First-principles data

| Compound | Space group | System | Method | Remark | Surface energy [J/m2] |
|---|---|---|---|---|---|
| TiNb2Al9 | C2/m | (100) surface, 6.8 Å film | r2SCAN+rVV10 | doubtful: it includes the strain energy of another functional's geometry | 2.0 |
| ilmenite CdSnO3 (0001) | R-3, No. 148 | 10.0 Å film | MACE-MPA-0 (machine-learned potential) | - | 0.6 |
| rocksalt TiN (001) | - | 6.3 Å film | PET-MAD-S 1.6 (machine-learned potential) | - | 1.3 |
| RuPt intermetallic | P-6m2, No. 187 | (11-20) surface plane, 5.5 Å film | DFT-PBEsol | - | 2.8 |
| rock-salt HfN | Fm-3m | (001) surface, 11.3 Å film | DFT-PBE | doubtful: it includes the strain energy of another functional's geometry | 1.4 |
| gallium aluminum arsenide GaAl4As5 | Cm, No. 8 | (010) surface plane, 4.0 Å film | DFT-PBE | doubtful: it includes the strain energy of another functional's geometry | 0.5 |
| scandium indium aluminum nitride Sc3InAlN5 | Imm2, No. 44 | (010) surface plane, 4.5 Å film | DFT-r2SCAN | - | 1.1 |
| Cd2PCl (11-20) | P3m1, No. 156 | 4.3 Å film | MACE-MPA-0+D3(BJ) (machine-learned potential) | - | 0.3 |
| marcasite-type CoTe2 (010) | - | 12.6 Å film | DFT-PBE | - | 0.3 |
| CoCu | P-6m2 | (11-20) surface, 4.9 Å film | DFT-PBE | doubtful: it includes the strain energy of another functional's geometry | 2.5 |
| indium nitride InN | F-43m, No. 216 | (110) surface plane, 3.5 Å film | DFT-PBEsol | - | 1.2 |
| In2AlP2As (11-20) | P3m1, No. 156 | 8.3 Å film | r2SCAN+D3(BJ) | doubtful: it includes the strain energy of another functional's geometry | 0.9 |
| cristobalite-like GeSe2 (110) | I-42d, No. 122 | 6.1 Å film | optB86b-vdW | doubtful: it includes the strain energy of another functional's geometry | 0.6 |
| Sc4InN5 | C2/m | (100) surface, 18.4 Å film | DFT (LDA) | doubtful: it includes the strain energy of another functional's geometry | 3.5 |
| AlFe intermetallic | Pm-3m, No. 221 | (110) surface plane, 4.0 Å film | DFT-PBE | doubtful: it includes the strain energy of another functional's geometry | 1.7 |
| Pb5S2Se2Te (100) | I4mm, No. 107 | 6.5 Å film | PET-OMAD-S (machine-learned potential) | - | 0.5 |
| FeB-type HfSi | Pnma | (001) surface, 10.4 Å film | PET-MAD-S 1.6 (machine-learned potential) | - | 2.4 |
| rocksalt BaS (110) | - | 11.2 Å film | DFT-PBEsol | - | 0.7 |
| half-Heusler TaFeSb | F-43m | (110) surface, 6.2 Å film | PET-OMat-S (machine-learned potential) | - | 1.9 |
| InAlN2 | Pna21 | (100) surface, 8.6 Å film | PET-OMat-S (machine-learned potential) | - | 1.6 |
| zirconium titanium nitride ZrTiN2 | Pmmn, No. 59 | (010) surface plane, 8.8 Å film | DFT-r2SCAN | doubtful: it includes the strain energy of another functional's geometry | 1.5 |
| NiAs-type TiS (10-10) | - | 5.6 Å film | DFT-PBEsol | - | 1.2 |
| palladium nickel germanide PdNiGe | P3m1, No. 156 | (11-20) surface plane, 4.1 Å film | DFT-PBE | - | 1.2 |
| ferroelectric LiNbO3 (11-20) | - | 10.4 Å film | MACE-MPA-0 (machine-learned potential) | - | 0.9 |
| tantalum phosphide TaP4 | C2/c, No. 15 | (001) surface plane, 5.5 Å film | DFT-PBE | doubtful: it includes the strain energy of another functional's geometry | 0.7 |
| zirconium titanium oxide ZrTiO4 | I-4m2, No. 119 | (100) surface plane, 7.8 Å film | DFT-PBEsol | doubtful: it includes the strain energy of another functional's geometry | 0.7 |
| NiAs-type CrTe (11-20) | - | 8.1 Å film | DFT-PBE | doubtful: it includes the strain energy of another functional's geometry | 0.4 |
| tantalum carbide Ta2C | R-3m, No. 166 | (11-20) surface plane, 4.6 Å film | DFT-PBEsol | - | 3.5 |
| In2GaAl2As5 | R3m | (11-20) surface, 8.3 Å film | DFT-PBEsol | - | 0.6 |
| HfZrCN | R3m | (11-20) surface, 6.5 Å film | SevenNet-l3i5 (machine-learned potential) | - | 2.6 |
| TiHfCN (110) | P4/mmm, No. 123 | 4.4 Å film | WC | doubtful: it includes the strain energy of another functional's geometry | 1.9 |
| ruthenium cobalt silicide RuCoSi2 | P4/mmm, No. 123 | (110) surface plane, 8.1 Å film | RPBE | doubtful: it includes the strain energy of another functional's geometry | 1.0 |